Ba3MnTc2O9 (No. 166), double counting: following, kelvin: 600
functional: PBEsol+DMFT at 600 K, paramagnetic
paramagnet's gap by DMFT: 0.5 eV
paramagnet's largest lasting local moment along one axis by DMFT: 2.8 μB
largest instantaneous local moment along one axis by DMFT: 3.05 μB

Rb3Bi2Br9 (No. 164)
functional: GGA-PBE
formation energy: -1.22 eV/atom

Pd2SnSb (No. 187)
functional: the RPA on formation and cohesion (on PBEsol's orbitals)
remark: from white Sn
formation energy by the RPA: -0.52 eV per atom

β-pyrochlore CsW2O6
functional: r²SCAN
magnetic moment: 0.11 μB/atom

LiSc3Al2 (No. 164)
functional: r²SCAN
density: 2.73 g/cm³
energy above competing phases: 20 meV/atom
cohesive energy: 3.80 eV/atom
states at Fermi level: 0.76 per eV per atom

La2MoN4 (No. 4)
functional: HSE
calculated band gap: 2.97 eV

Ag2MnSnS4 (Pmn21)
functional: r²SCAN
formation energy: -0.53 eV/atom

Ba2LaSbO6 (No. 148)
functional: r²SCAN
density: 6.49 g/cm³
energy above competing phases: -78 meV/atom
cohesive energy: 5.62 eV/atom